Computed values

| formula | symmetry | case | method | Seebeck coefficient at 300 K (doping 1e+18 per cm³) [μV/K] | Seebeck coefficient at 300 K (doping 1e+19 per cm³) [μV/K] | Seebeck coefficient at 300 K (doping 1e+20 per cm³) [μV/K] | Seebeck coefficient at 300 K (doping 1e+21 per cm³) [μV/K] |
|---|---|---|---|---|---|---|---|
| O<sub>6</sub>RhSr<sub>2</sub>Ta | I4/m | n-type conduction | r2SCAN + spin-orbit coupling | -552 | -354 | -160 | -58 |